First-principles data

formula; symmetry; system; theory; remark; result
Te2Se; P63mc; sheet, 2 layers; LDA; doubtful; ionization energy 5.91 eV
AlCuFeTi(1 1 0); F-43m, No. 216; d_slab = 4.1 Å; HSE; -; work function 4.13 eV
ScNbC2; P63/mmc; W substituting for Sc, 1 in 8; r2SCAN+SOC; -; density of states within about 0.4 eV of the Fermi level 0.337 states/eV per atom
In2AuNi(10-10); P-3m1, No. 164; d_slab = 10.8 Å; BEEF-vdW; -; density of states within about 0.2 eV of the Fermi level 0.501 states/eV per atom
IrFeV3Ta3; R3, No. 146; -; PET-OMat-S (machine-learned potential); -; formation energy -0.26 eV/atom
SnGe; C2/m; -; GGA-PBEsol; -; density of states within about 0.4 eV of the Fermi level 0.072 states/eV per atom
AgGaTe2; R3m; -; revTPSS; -; density of states within about 0.4 eV of the Fermi level 0.257 states/eV per atom
Al3B3N3SbP2; P31m, No. 157; -; GGA-PBEsol; -; mean electron effective mass 0.28 m_e
SrGa2O4; I-42d; neutral Sr vacancy, 28-atom cell; r²SCAN; -; "net spin moment of the cell 2 μB; largest spin moment on one atom 0.182 μB"
AlGa2Pt2; P-3m1, No. 164; Si atom occupying a Ga lattice site (SiGa), 1 out of 18; HISS; -; density of states within about 0.4 eV of the Fermi level 0.151 states/eV per atom
BiNa2Fr(0 1 0); Pmmn, No. 59; d_slab = 7.6 Å; r2SCAN+D3(BJ)-ATM+SOC; doubtful: the gap is so narrow that the bands may be crossed or inverted; calculated band gap 0.12 eV
rhombohedral CuLaO3; -; Y atom occupying a La lattice site (YLa), 1 out of 8; optPBE-vdW; doubtful: it includes the strain energy of another functional's geometry; substitution energy 0.37 eV